Simulation summary

1. Hg2Mn3O8 in C2/m, No. 12: r2SCAN (remark: doubtful) CBM effective mass 1.35 m₀
2. ordered MoVS3.5Te0.5 in P3m1, No. 156: PBE+D3(BJ) V/N 17.6 Å³ per atom
3. CePbAl2O6 in R32, No. 155: SevenNet-l3i5 (machine-learned potential) (remark: without LO-TO splitting) highest Γ-point phonon frequency 702 cm⁻¹
4. Co2RhNiP2 in P-62m, at 10 GPa: PBE (remark: doubtful) D(E) averaged from about 0.4 eV below to about 0.4 eV above E_F 0.776 states/eV per atom, spin polarization near the Fermi level -18.76 %